DFT results

outward hopping of atomic N at the Ir(100) facet (nitrogen at 1.7 atoms/nm², resurfacing from the most favorable site at most 2.15 Å deep to the most favorable surface site) was studied in BEEF-vdW on rescaled rev-vdW-DF2 geometries (remark: not checked against measurements; the real surface reconstructs, unlike this one; not the effective barrier, as the route passes a lower minimum that would trap the atom), where its saddle-point energy relative to the initial site, ZPE not included equals 0.25 eV.